First-principles data

r²SCAN gives a Cu_Ni substitutional defect at the Σ7 (321)[-111] symmetric tilt GB in NiAl (CsCl type) (substitutional at a Ni site 2.1 Å from the GB plane, one solute per 0.92 nm²) (remark: not checked against measurements) a solute binding energy relative to a substitutional site in bulk NiAl, negative if bound of -0.15 eV.